Formula, Space group, System, Method, Remark, Work function [eV], observed
(010) BaPtZn₃ surface, "Cmc2₁, No. 36", 6.0 Å film, r²SCAN+SOC, -, 2.71, -
(111) Se surface, "Pm3̄m, No. 221", 9.7 Å film, PBEsol, -, 5.84, "Se (gray, P3121): work function 5.9 eV (listed as electronic, not thermal, work function)"
(112̄0) BaAgZn₂ surface, "R3m, No. 160", 11.2 Å film, PBEsol, -, 3.19, -
(110) Nb₅In surface, "P4/mmm, No. 123", 9.6 Å film, TASK, -, 4.24, -
(112̄0) RuRhCoAl surface, "P3m1, No. 156", 8.2 Å film, HSE06, -, 4.20, -
(110) HfPd₂Cu surface, "P4/mmm, No. 123", 7.1 Å film, r2SCAN, doubtful, 4.36, -
(010) Nb₅Cr surface, "Cmmm, No. 65", 13.4 Å film, mBEEF, -, 4.52, -
CoPd4Al5, P4/mmm, "(110) surface, 4.2 Å film", r2SCAN, doubtful, 4.84, -
MnRhTe, -, "thin film exposing the (110) face, about 11 Å thick (on the ordered crystal's own axes)", r2SCAN, -, 4.46, -
Au4Sn2Bi3, C2/m, "(001) surface, 8.1 Å film", optB88-vdW, -, 4.43, -
(101̄1) MgFe₆Ge₆ surface, "P6/mmm, No. 191", 11.3 Å film, r2SCAN, doubtful, 4.51, -
YSI, -, "Cl replacing S in a sheet, 1 in 12", LDA, doubtful, 4.20, -
(112̄0) BaAuGe surface, "P6̄m2, No. 187", 11.1 Å film, BEEF-vdW, -, 3.47, -
NiSi, -, "(001) film, about 8 Å thick", r2SCAN, -, 4.43, -
(100) Hf₃RhCo₂ surface, "Cmmm, No. 65", 6.7 Å film, r2SCAN, -, 4.13, -
(101) Zr₃Fe₂Au surface, "P4/mmm, No. 123", 11.8 Å film, r2SCAN, -, 3.76, -